{"formula": "fluorine-on-oxygen substitutional defect in amorphous indium-gallium-zinc oxide (In:Ga:Zn molar ratio of 4:2:3)", "case": "averaged across sites", "xc": "HISS", "remark": "a learned potential made the glass; not checked against measurements; the sites that gave a value needn't be typical", "reaction energy ΔE for V_O (charge +2) + ½F2 → filled site (charge +1) with E_F at the conduction band minimum (negative if favourable) [eV]": -5.13}
{"formula": "indium nitride (InN)", "sg": "P6_3mc, #186", "case": "threading screw dislocation (TSD), Burgers vector [0001], line along [0001], core structure: double 6 ring, with its middle columns unbonded, dipole array with cores 21 Å apart", "xc": "LAK on r2SCAN geometries", "remark": "the same calculation in r2SCAN missed its lab check; the cell has little or no gap, so it may not be converged", "relative core energy ΔE_core (vs the r2SCAN ground-state core) [eV/Å]": 0.414}
{"formula": "pentascandium octachloride (Sc5Cl8)", "sg": "C2/m, #12", "xc": "r2SCAN+rVV10//rev-vdW-DF2", "remark": "not checked against measurements; has imaginary modes; open d shells are described poorly without a U; counts from a magnetic state of an element, which rev-vdW-DF2 finds nonmagnetic", "Gibbs energy of formation, harmonic approximation, 200 °C, Cl2 pressure 1 bar, from solid Sc [eV atom⁻¹]": -1.879, "Gibbs energy of formation, harmonic approximation, 300 °C, Cl2 pressure 1 bar, from solid Sc [eV atom⁻¹]": -1.830, "Gibbs energy of formation, harmonic approximation, 400 °C, Cl2 pressure 1 bar, from solid Sc [eV atom⁻¹]": -1.781}
{"formula": "amorphous mixed oxide of indium, gallium and zinc in the atomic proportions 1:1:4", "case": "O atom (bonded to 1 In and 3 Zn; 3.07 Å from the defect) at an O vacancy holding one H (charge +1; as H on metal; the missing O was bonded to 4 Zn; nearest metals Zn at 1.9 Å, Zn at 2.1 Å, Zn at 2.4 Å, Zn at 2.8 Å and Zn at 2.9 Å)", "xc": "HSE06 on r2SCAN geometries", "remark": "such values missed their lab check; a learned potential made the glass", "¹⁷O C_Q [MHz]": -3.11}
{"formula": "perovskite-structured PbTiO3", "case": "(001) film at +3% biaxial strain, space group Pmc21, pseudocubic axes a ≤ b", "xc": "PBEsol", "remark": "not checked against measurements; functionals give different space groups", "mean polar displacement Δ_Ti along a [angstrom]": 0.243, "mean polar off-centring of titanium along the b axis [angstrom]": 0.243, "avg. Ti polar shift ∥ c [angstrom]": 0.000}
{"formula": "amorphous SiO2 with 4.1 OH per nm²", "case": "1,2-ethanedithiol adsorbed, 1.45 nm² cell, gas at 10 Pa", "xc": "transition-state theory on r2SCAN+rVV10", "remark": "not checked against measurements; one patch of a glass that a learned potential made; the slab has a lower form", "log10(θ) at adsorption-desorption equilibrium for the intact molecule, 250 °C, reactions ignored": -4.7}
{"formula": "tungsten (W)", "sg": "Im-3m, #229", "case": "suspended 0.6 nm diameter [110]-oriented nanowire, 8-atom repeat unit, axial transport at 300 K", "xc": "RPBE on rescaled r2SCAN geometries", "remark": "not checked against measurements", "ballistic conductance G_b with E_F shifted by -0.2 eV [G₀]": 4.23, "ballistic conductance G_b with E_F shifted by -0.1 eV [G₀]": 4.69, "ballistic conductance G_b with E_F shifted by +0.1 eV [G₀]": 2.57, "ballistic conductance G_b with E_F shifted by +0.2 eV [G₀]": 2.47}
{"formula": "amorphous mixed oxide of indium, gallium and zinc in the atomic proportions 3:2:1", "case": "O atom (bonded to 3 In and 1 Zn; 3.38 Å from the defect) at an O vacancy holding one H (charge -1; as H on metal; the missing O was bonded to 3 In and 1 Ga; nearest metals Ga at 1.6 Å, In at 1.7 Å, In at 2.3 Å, In at 2.5 Å and Ga at 3.7 Å)", "xc": "LAK on r2SCAN geometries", "remark": "such values missed their lab check; a learned potential made the glass; it may ionize in a larger cell; metals trap two of the electrons, and in HSE06 such forms are almost never as stable as charge +1", "¹⁷O C_Q [MHz]": -2.10}
{"formula": "a-InGaZnO4 containing one V_O", "xc": "HSE06", "remark": "a learned potential made the glass; probably too shallow; leaves out levels buried in the valence band; some of its traps are shallow in r2SCAN, and may ionise in a larger cell", "σ_sites of the occupied KS defect level, charge 0 [eV]": 0.39}
{"formula": "beta-gallium oxide", "sg": "C2/m, #12", "case": "pair made of an Al dopant on a Ga site and an O self-interstitial, charge -1, spin 1/2, on the Ga site with 6 O at a mean 2.00 Å, about C1 symmetry, nucleus: O with 2 Ga at 1.99 to 2.00 Å and 2 O at 2.12 to 2.13 Å, part of the defect and with the most spin", "xc": "r2SCAN on HSE06 geometries", "remark": "this charge is never the stable one; in a test radical the isotropic part was over 25% off the all-electron value", "isotropic ¹⁷O HFCC [MHz]": -86.9, "electron–nuclear dipolar coupling constant T for ¹⁷O (A∥ = A_iso + 2T) [MHz]": -111}
{"formula": "Al5Mo", "sg": "R-3c", "case": "jump of one host Al atom into a neighboring Al vacancy, 2.76 Å jump with fractional vector 0.32, 0.33, -0.09, from the 12c Al site to the 18e Al site", "xc": "RPBE", "remark": "not checked against measurements", "activation barrier for the jump [eV]": 0.83, "reverse migration barrier [eV]": 0.65}
{"formula": "bare (110) face of molybdenum", "case": "HfCl4 adsorbed on a full inhibitor layer of acetylacetone (enol) (bound by Hacac → C5H7O2* + ½ H2; 3.3 per nm²), 1.54 nm² supercell, gas pressure 10 Pa", "xc": "transition-state theory on rev-vdW-DF2//r2SCAN+rVV10", "remark": "not checked against measurements; with estimated vibrations", "log10(θ) at adsorption-desorption equilibrium for the intact molecule, 250 °C, reactions ignored": -9.5}
{"formula": "short-circuited Pt/BaTiO3/Pt heterostructure (tetragonal P4mm film, all layers (001)-oriented)", "case": "17-cation-layer film, BaO termination, biaxial epitaxial strain of -2%, fcc-Pt strained to the film lattice, abrupt monodomain model", "xc": "r2SCAN+rVV10", "remark": "not checked against measurements", "out-of-plane zero-field polarization of the structure at the film center [μC/cm²]": 48.1, "D (mid-film) [μC/cm²]": 48.7, "perpendicular strain ε_⊥ at the centre of the film, measured from bulk with the same in-plane lattice [%]": 0.4, "mean out-of-plane polar cation–anion displacement δ_z in the bulk crystal [angstrom]": 0.20}
{"formula": "surface reaction Al(CH3CH(CH2)CH3)2Cl(ads) → Al(CH3CH(CH2)CH3)2(ads) + Cl(ads) on RuAl(100) with Al termination", "xc": "RPBE//rev-vdW-DF2", "remark": "this method puts whole depositions too far uphill", "energy of reaction with all species adsorbed separately [eV]": 0.26}
{"formula": "free-standing hexagonal BN monolayer with one N atom replaced by Cr", "xc": "HSE06", "remark": "such values missed their lab check", "(2+/+) CTL above the VBM [eV]": -0.73, "Fermi-level position of the +2/+1 charge-state transition, with the vacuum level as zero [eV]": -7.29, "(+/0) CTL above the VBM [eV]": 1.71, "Fermi-level position of the +1/0 charge-state transition, with the vacuum level as zero [eV]": -4.85, "(0/−) CTL above the VBM [eV]": 4.72, "Fermi-level position of the 0/-1 charge-state transition, with the vacuum level as zero [eV]": -1.85}
{"formula": "Co_2 cluster on 1L-WSe2", "xc": "r2SCAN+rVV10", "remark": "this method missed its lab check; reactions weren't searched for, so a lower one may exist", "energy difference E(surface bonds broken) − E(lowest intact form) [eV]": -1.41}
{"formula": "hexagonal ZnO (P63mc) with I substituting for 6.25% of the O atoms (2.6×10²¹ cm⁻³)", "case": "periodic dopants in the neutral charge state, lattice vectors of the r2SCAN-relaxed undoped host, spin-orbit effects omitted", "xc": "r2SCAN", "remark": "not checked against measurements", "change in energy with doping of the lowest level arising from valence band edge splitting [eV]": -0.158, "VBM spectral weight (lowest split component) [%]": 13, "shift caused by doping in the second lowest of the levels split from the top of the valence band [eV]": 0.111, "spectral weight carried by the second-lowest component of the split valence band maximum [%]": 64}
{"formula": "Al-for-Hf substitution in a metal-insulator-metal structure of monoclinic HfO2(010) with W(110) contacts and 5.6 nm⁻² of excess O", "case": "7-fold O-coordinated site in m-HfO2, 10.6 Å from the electrode's outermost plane at interface 2, 9.4×10¹³ cm⁻²", "xc": "HSE06", "remark": "one site in one model", "defect charge state in electronic equilibrium with the electrode [e]": -1, "Bader electrons gained by the electrode from the defect": -0.42, "d_min of the Al atom (bond to O) [angstrom]": 1.85, "q_B(Al), the net Bader charge [e]": 2.59}
{"formula": "hydroxylated α-Al2O3(0001) slab bearing 15.3 bridging OH per square nanometer of surface", "case": "band of the bend of OH bonded to two Al (the 2nd highest in wavenumber of 3 such; 2 modes per cell) at the reacting site before the step O-H* + O-HfCl3* → (O)2HfCl2* + HCl (earlier: HfCl4 binds at O-H and loses Cl as HCl), simulation cell of 1.4 nm²", "xc": "r2SCAN+rVV10", "remark": "such values missed their lab check in r2SCAN+rVV10", "lowest harmonic normal-mode frequency within the band [cm-1]": 852, "position of the band's highest-lying mode in the harmonic approximation [cm-1]": 876, "ω_harm for an E-field along the surface normal [cm-1]": 874, "harmonic vibrational frequency (E ∥ surface) [cm-1]": 853}
{"formula": "zinc blende gallium arsenide", "case": "Fe in an interstitial position, defect conc. 1E20/cm³, zero charge, 2 unpaired e⁻", "xc": "r2SCAN + T-matrix and Boltzmann transport", "remark": "this method missed its lab check; leaves out scattering by the defect's spin or reorientation", "phonon thermal conductivity at 200 K [W m⁻¹ K⁻¹]": 38.6, "phonon thermal conductivity at 400 K [W m⁻¹ K⁻¹]": 21.5, "phonon thermal conductivity at 600 K [W m⁻¹ K⁻¹]": 14.8}
{"formula": "gas-phase reaction Al(CH3)F2 → Al(CH3)F + F", "xc": "rev-vdW-DF2//PBE0-D3(BJ)", "remark": "not checked against measurements", "ΔH_rxn at 298 K [kJ mol⁻¹]": 661.0}
{"formula": "In substituting for Hf at the 180° domain wall on (010) in ferroelectric orthorhombic (Pca2_1) Hf0.5Zr0.5O2", "case": "wall: locally Pbca with tetragonal pattern reversed and polar layers in register, cation order: alternating planes along c, charge: -1, defect position: (0, 0, 0) in nonpolar parent cell, wall area per defect: 53 Å², wall motion: O crosses cation plane", "xc": "r2SCAN on r2SCAN+rVV10 geometries", "remark": "not checked against measurements; uncorrected for its images' field, which can attract the wall", "easier-direction activation barrier for a domain-wall step across the defect [eV]": 0.891, "energy barrier for the domain wall to step through the defect in the harder direction [eV]": 0.918, "overall activation energy for the domain wall to cross the defect, easier direction [eV]": 0.892, "highest overall energy barrier for domain-wall motion past the defect in the harder direction [eV]": 0.918}
{"formula": "gas-phase ion-pair formation e⁻ + imidazole → C3H3N2⁺ (SMILES C1=CN=C[N]1) + H⁻ + e⁻", "xc": "B2GP-PLYP-D3(BJ)//ωB97X-D3(BJ)", "remark": "not checked against measurements", "thermochemical threshold at 0 K [eV]": 13.14}
{"formula": "AlPtCa", "sg": "Pnma, #62", "case": "r2SCAN-optimized geometry with lattice parameters b < a < c", "xc": "r2SCAN", "ballistic conductance per unit area across the (001) plane [×10¹⁵ S/m²]": 0.291, "ballistic conductance per unit area across the (100) plane [×10¹⁵ S/m²]": 0.418, "ballistic conductance per unit area across the (010) plane [×10¹⁵ S/m²]": 0.609, "ballistic conductance per unit area across the (110) plane [×10¹⁵ S/m²]": 0.587, "ballistic conductance per unit area across the (101) plane [×10¹⁵ S/m²]": 0.371, "ballistic conductance per unit area across the (011) plane [×10¹⁵ S/m²]": 0.553}